compound; system; functional; remark; result
reaction Rh(C2H4)2(Cp)* → Rh(C2H4)(Cp)* + C2H4* on Rh(111) precovered with 5.7 NH per nm²; periodic surface cell of 1.57 square nanometres; harmonic transition-state theory on RPBE//rev-vdW-DF2; "may be too fast, as any rise to the separated fragments isn't counted; the reactant is unbound in this method, so this means little"; "log10 k_fwd (s⁻¹) at 200 °C -0.9; log10 k_fwd (s⁻¹) at 300 °C 1.9; log10 k_fwd (s⁻¹) at 400 °C 3.8"
reaction NbH3Cp2(g) + 2 Si2H6(g) → NbSi2(s) + 2 cyclo[CH(SiH3)CHCHCHCH](g) + 9/2 H2(g); -; rev-vdW-DF2; this method missed its lab check, putting depositions too far uphill; "reaction energy without zero-point or thermal corrections -1.07 eV; reaction free energy at 200 °C with each gas at 1 bar -3.14 eV; reaction free energy at 300 °C with each gas at 1 bar -3.54 eV; reaction free energy at 400 °C with each gas at 1 bar -3.94 eV"
amorphous In-Ga-Zn-O (In:Ga:Zn = 4:2:3); "In atom (neighbours O at 2.12, 2.22, 2.23, 2.24 and 2.60 Å; H at 1.87 Å; nearest metal Zn at 3.36 Å; 1.87 Å from the defect) at interstitial H (charge -1; as H on metal; nearest metals In at 1.9 Å, In at 1.9 Å, Zn at 3.5 Å, Zn at 3.5 Å and In at 3.6 Å)"; LAK ΔSCF on r2SCAN geometries; "not checked against measurements; a learned potential made the glass; usually not the lowest form at this charge; includes a lasting rearrangement of the glass; without the cell's charged background, about 0.2 eV higher per unit of positive charge"; XPS chemical shift ΔE_b of the In 3d level relative to its mean in the defect-free film 0.24 eV
protonolysis reaction ScCl3(g) + CH3OH(g) → Sc(CH3O)Cl2(g) + HCl(g); -; PBE0-D3(BJ)//ωB97X-D3(BJ); the same calculation in ωB97M-V missed its lab check on transition metals' reaction enthalpies; 298 K reaction enthalpy 13.1 kJ mol⁻¹